DFT results

When Fm-3m Ar(110) on Pnma MoO3(100) is calculated with r2SCAN+rVV10, the ideal work of separation (W_sep) is 0.0927 J/m2, the closest atomic contact across the interface is 3.25 angstrom and the interface dipole barrier is -0.121 eV.
When Cs2PtC2 (10-10) with an In (101) overlayer is calculated with r2SCAN+rVV10 (remark: this method failed a lab check: work of separation), the ideal work of separation (W_sep) is 0.305 J/m2.